| formula | symmetry | functional | mean atoms-in-molecules (AIM) basin volume for Ba [Å3] | mean atoms-in-molecules (AIM) basin volume for Mg [Å3] | mean atoms-in-molecules (AIM) basin volume for Ga [Å3] |
|---|---|---|---|---|---|
| BaMgGa3 | I-4m2 | r²SCAN | 27.2 | 8.1 | 27.7 |